First-principles data

Within r2SCAN+D3(BJ), PtNb2S6 (C2/m) (+2.4% biaxial strain in the (001) plane) is found to have a calculated E_g of 0.00 eV. rhombohedral B2AsBi (R3m, rhombohedral) was studied in r²SCAN, where its calculated E_g equals 0.26 eV. Tl2Ga2S3Te (Pm) was studied in MN15-L, where its calculated E_g equals 0.45 eV. Within GW (G0W0 from r2SCAN), cubic VRb3Te4 (I-43m, cubic) is found to have a calculated E_g of 2.27 eV. Within LDA, trigonal Cs6OSe2 (P-3m1, trigonal) (at 0.5 GPa) is found to have a calculated E_g of 2.09 eV. Within LAK, tetragonal Au2Nb3 (I4/mmm, tetragonal) (-1.5% uniaxial strain along [001]) is found to have a calculated E_g of 0.00 eV. Cu4ZnCdSi2S4Se4 (P1) (+0.5% uniaxial strain along [010]) was studied in HSE06, where its calculated E_g equals 1.98 eV. Within HISS, monoclinic Au3Cu5Co2Fe2 (Cm, monoclinic) is found to have a calculated E_g of 0.00 eV.